Simulation summary

At the PBEsol level, diffusion of the interstitial F along the coincidence interface of Si-terminated CoSi2(111) with β-Si3N4(0001) (matched at 4:1 surface cells, rotated by 0°, Si3N4 strained by -1.2% and -1.2%) (remark: the same calculation in r2SCAN missed its lab check; an idealized interface; some host atoms leave their sites in the lowest form; depends on the coverage, as the cell is narrow) shows a defect formation energy at the boundary minus that of the same defect in bulk CoSi2 of -1.69 eV.
According to RPBE, diffusion of the pair of substitutional S and a vacancy on Co sites along the Σ11 (113)[1-10] symmetric tilt grain boundary in fluorite CoSi2 (remark: not checked against measurements; not relaxed in its magnetic state) has a defect formation energy at the boundary minus that of the same defect in bulk CoSi2 of -2.16 eV.